At the r²SCAN+rVV10 level, amorphous B38Si32Al30 oxide (remark: a learned potential made the glass) shows a density of 2.232 g/cc, a Young modulus of 60.1 GPa, a cation coordination number (mean) of 3.69, a mean bond length of 1.592 Å and a formation energy per atom of -2.84 eV atom⁻¹.